Calculations on Au4Pt4Y (space group I4/mmm) with DFT (r2SCAN) yield an atomic volume of 17.2 Å³/atom. Calculations on a pyrite-type iridium(IV) oxide(210) slab with DFT (r2SCAN) yield a workfunction of 5.72 eV. With DFT (r2SCAN), we obtain for Cr6FeMn5N12 (space group P4mm) a maximum local moment m_max of 3.33 μ_B, a magnetic polarization J of 0.00 T, an absolute spin polarisation at the Fermi level of 0.00 % and an energy of the lowest non-ferromagnetic order relative to the ferromagnetic state of -128 meV per magnetic atom. With DFT (r2SCAN), we obtain for IrIn3 (space group Cmcm) a net magnetic moment μ of 0.00 μ_B/atom. Calculations on Au2C3Ta6 (space group R-3m) with DFT (r2SCAN) yield an E_form of -0.54 eV/atom. With DFT (r2SCAN), we obtain for interstitial hydrogen (H(i)) in Co3Ta (space group R-3m) a binding energy (BE) of one additional H atom of 0.30 eV, an excess volume of the cell with one added H atom over the pristine cell of 1.1 Å³, a net cell magnetic moment change ΔM for one added H atom of -0.93 μ_B and a loss of net moment upon insertion of a single hydrogen atom of 0.93 μ_B. With r2SCAN+rVV10, we obtain for InPtTe (space group Pbca) a net magnetic moment μ of 0.00 μ_B/atom. Calculations on AsMo3O16Rb8 (space group P-1) with DFT (r2SCAN) yield a calculated VBM–CBM gap of 0.84 eV.